Simulation summary

compound; symmetry; method; result
U₄Tc₇Si₆; Im3̄m, cubic; DFT (r2SCAN); "imaginary dielectric function ε2 (interband only) at 0.5 eV 26; imaginary dielectric function ε2 (interband only) at 0.75 eV 33; imaginary dielectric function ε2 (interband only) at 1 eV 46; imaginary dielectric function ε2 (interband only) at 1.25 eV 50; imaginary dielectric function ε2 (interband only) at 1.5 eV 39; imaginary dielectric function ε2 (interband only) at 2 eV 34"
Zr₂Pd₉In; I4mm, tetragonal; DFT (r2SCAN); "imaginary dielectric function ε2 (interband only) at 3 eV 18; imaginary dielectric function ε2 (interband only) at 5 eV 7.6"
Pd₂PtAg₉; P4/mmm, tetragonal; DFT (r2SCAN); "imaginary dielectric function ε2 (interband only) at 3 eV 9.5; imaginary dielectric function ε2 (interband only) at 5 eV 3.9"
Ca₄MgPd₅; P4/mmm, tetragonal; DFT (r2SCAN); "imaginary dielectric function ε2 (interband only) at 3 eV 5.2; imaginary dielectric function ε2 (interband only) at 5 eV 3.6"
Ru2HfGa; P4/mmm; DFT (r2SCAN); "imaginary dielectric function ε2 (interband only) at 0.5 eV 28; imaginary dielectric function ε2 (interband only) at 0.75 eV 15; imaginary dielectric function ε2 (interband only) at 1 eV 4.8; imaginary dielectric function ε2 (interband only) at 1.25 eV 5.9; imaginary dielectric function ε2 (interband only) at 1.5 eV 9.4; imaginary dielectric function ε2 (interband only) at 2 eV 16"
HfTaPt4; C2/m; DFT (r2SCAN); "imaginary dielectric function ε2 (interband only) at 3 eV 19; imaginary dielectric function ε2 (interband only) at 5 eV 12"
Hf₂IrAl₃; P6₃/mmc, hexagonal; DFT (r2SCAN); "imaginary dielectric function ε2 (interband only) at 3 eV 14; imaginary dielectric function ε2 (interband only) at 5 eV 7.9"
Y6PtAs2Te3; C2/m; r2SCAN+rVV10; "imaginary dielectric function ε2 (interband only) at 3 eV 8.8; imaginary dielectric function ε2 (interband only) at 5 eV 10"
Hf₄Pd₁₅In; P4/mmm, tetragonal; DFT (r2SCAN); "imaginary dielectric function ε2 (interband only) at 0.5 eV 25; imaginary dielectric function ε2 (interband only) at 0.75 eV 11; imaginary dielectric function ε2 (interband only) at 1 eV 11; imaginary dielectric function ε2 (interband only) at 1.25 eV 18; imaginary dielectric function ε2 (interband only) at 1.5 eV 20; imaginary dielectric function ε2 (interband only) at 2 eV 34"
HfZr₂P; Cmcm, orthorhombic; DFT (r2SCAN); "imaginary dielectric function ε2 (interband only) at 3 eV 15; imaginary dielectric function ε2 (interband only) at 5 eV 11"
Ho₃In₅; Cmcm, orthorhombic; DFT (r2SCAN); "imaginary dielectric function ε2 (interband only) at 0.5 eV 76; imaginary dielectric function ε2 (interband only) at 0.75 eV 48; imaginary dielectric function ε2 (interband only) at 1 eV 37; imaginary dielectric function ε2 (interband only) at 1.25 eV 31; imaginary dielectric function ε2 (interband only) at 1.5 eV 22; imaginary dielectric function ε2 (interband only) at 2 eV 20"
RuZn₃; Pm3̄m, cubic; DFT (r2SCAN); "imaginary dielectric function ε2 (interband only) at 3 eV 9.5; imaginary dielectric function ε2 (interband only) at 5 eV 6.6"
BaNiCuGa; R3m, rhombohedral; DFT (r2SCAN); "imaginary dielectric function ε2 (interband only) at 0.5 eV 28; imaginary dielectric function ε2 (interband only) at 0.75 eV 21; imaginary dielectric function ε2 (interband only) at 1 eV 17; imaginary dielectric function ε2 (interband only) at 1.25 eV 14; imaginary dielectric function ε2 (interband only) at 1.5 eV 11; imaginary dielectric function ε2 (interband only) at 2 eV 12"
Cs₂AuZnO; P2₁/m, monoclinic; r2SCAN+rVV10; "imaginary dielectric function ε2 (interband only) at 0.5 eV 0.29; imaginary dielectric function ε2 (interband only) at 0.75 eV 0.34; imaginary dielectric function ε2 (interband only) at 1 eV 0.34; imaginary dielectric function ε2 (interband only) at 1.25 eV 1.0; imaginary dielectric function ε2 (interband only) at 1.5 eV 1.4; imaginary dielectric function ε2 (interband only) at 2 eV 1.3"
Y₆C₃OS₂; C2/m, monoclinic; DFT (r2SCAN); "imaginary dielectric function ε2 (interband only) at 0.5 eV 6.7; imaginary dielectric function ε2 (interband only) at 0.75 eV 8.1; imaginary dielectric function ε2 (interband only) at 1 eV 7.6; imaginary dielectric function ε2 (interband only) at 1.25 eV 7.1; imaginary dielectric function ε2 (interband only) at 1.5 eV 6.8; imaginary dielectric function ε2 (interband only) at 2 eV 7.1"
U₂SeS; R3̄m, rhombohedral; DFT (r2SCAN); "imaginary dielectric function ε2 (interband only) at 3 eV 6.1; imaginary dielectric function ε2 (interband only) at 5 eV 5.0"
Ba₂Ag₁₂Al₅; R3̄m, rhombohedral; DFT (r2SCAN); "imaginary dielectric function ε2 (interband only) at 0.5 eV 101; imaginary dielectric function ε2 (interband only) at 0.75 eV 77; imaginary dielectric function ε2 (interband only) at 1 eV 52; imaginary dielectric function ε2 (interband only) at 1.25 eV 34; imaginary dielectric function ε2 (interband only) at 1.5 eV 22; imaginary dielectric function ε2 (interband only) at 2 eV 14"
CaCu₃Ni₄O₁₂; Im3̄, cubic; r2SCAN+U; "imaginary dielectric function ε2 (interband only) at 3 eV 6.4; imaginary dielectric function ε2 (interband only) at 5 eV 3.7"
Sr4InSn3; Pmm2; DFT (r2SCAN); "imaginary dielectric function ε2 (interband only) at 0.5 eV 6.0; imaginary dielectric function ε2 (interband only) at 0.75 eV 6.5; imaginary dielectric function ε2 (interband only) at 1 eV 8.5; imaginary dielectric function ε2 (interband only) at 1.25 eV 8.4; imaginary dielectric function ε2 (interband only) at 1.5 eV 11; imaginary dielectric function ε2 (interband only) at 2 eV 14"
Sc₄Pt₃Al₁₆; P4/mmm, tetragonal; DFT (r2SCAN); "imaginary dielectric function ε2 (interband only) at 0.5 eV 32; imaginary dielectric function ε2 (interband only) at 0.75 eV 32; imaginary dielectric function ε2 (interband only) at 1 eV 32; imaginary dielectric function ε2 (interband only) at 1.25 eV 32; imaginary dielectric function ε2 (interband only) at 1.5 eV 32; imaginary dielectric function ε2 (interband only) at 2 eV 25"
Ca₂Cu₂Sn; C2/c, monoclinic; DFT (r2SCAN); "imaginary dielectric function ε2 (interband only) at 0.5 eV 48; imaginary dielectric function ε2 (interband only) at 0.75 eV 54; imaginary dielectric function ε2 (interband only) at 1 eV 47; imaginary dielectric function ε2 (interband only) at 1.25 eV 32; imaginary dielectric function ε2 (interband only) at 1.5 eV 25; imaginary dielectric function ε2 (interband only) at 2 eV 18"
ZrCo₆Ge₆; Immm, orthorhombic; DFT (r2SCAN); "imaginary dielectric function ε2 (interband only) at 0.5 eV 45; imaginary dielectric function ε2 (interband only) at 0.75 eV 30; imaginary dielectric function ε2 (interband only) at 1 eV 28; imaginary dielectric function ε2 (interband only) at 1.25 eV 29; imaginary dielectric function ε2 (interband only) at 1.5 eV 22; imaginary dielectric function ε2 (interband only) at 2 eV 15"
Zr8Ni3Au; C222; DFT (r2SCAN); "imaginary dielectric function ε2 (interband only) at 3 eV 15; imaginary dielectric function ε2 (interband only) at 5 eV 7.8"
PdPt₂B; Cmcm, orthorhombic; DFT (r2SCAN); "imaginary dielectric function ε2 (interband only) at 3 eV 14; imaginary dielectric function ε2 (interband only) at 5 eV 7.6"
Ba₄CuAu₃; Pmm2, orthorhombic; DFT (r2SCAN); "imaginary dielectric function ε2 (interband only) at 3 eV 5.8; imaginary dielectric function ε2 (interband only) at 5 eV 4.4"
SrNi2Si2; Fddd; DFT (r2SCAN); "imaginary dielectric function ε2 (interband only) at 3 eV 6.4; imaginary dielectric function ε2 (interband only) at 5 eV 7.8"
Hf₅Sn₃O; P6₃/mcm, hexagonal; DFT (r2SCAN); "imaginary dielectric function ε2 (interband only) at 3 eV 14; imaginary dielectric function ε2 (interband only) at 5 eV 10"
Ti₃Mn₂Pt; P4/mmm, tetragonal; DFT (r2SCAN); "imaginary dielectric function ε2 (interband only) at 3 eV 24; imaginary dielectric function ε2 (interband only) at 5 eV 11"
Sc₆Cu₅Al; Cmmm, orthorhombic; DFT (r2SCAN); "imaginary dielectric function ε2 (interband only) at 3 eV 9.4; imaginary dielectric function ε2 (interband only) at 5 eV 9.6"
YMgPt₄; F4̄3m, cubic; DFT (r2SCAN); "imaginary dielectric function ε2 (interband only) at 3 eV 12; imaginary dielectric function ε2 (interband only) at 5 eV 7.4"
SrCaSi₄; P3̄m1, trigonal; DFT (r2SCAN); "imaginary dielectric function ε2 (interband only) at 0.5 eV 0.33; imaginary dielectric function ε2 (interband only) at 0.75 eV 2.7; imaginary dielectric function ε2 (interband only) at 1 eV 4.1; imaginary dielectric function ε2 (interband only) at 1.25 eV 5.4; imaginary dielectric function ε2 (interband only) at 1.5 eV 7.4; imaginary dielectric function ε2 (interband only) at 2 eV 13"
La4P3F; Cmmm; r2SCAN+rVV10; "imaginary dielectric function ε2 (interband only) at 3 eV 5.6; imaginary dielectric function ε2 (interband only) at 5 eV 6.2"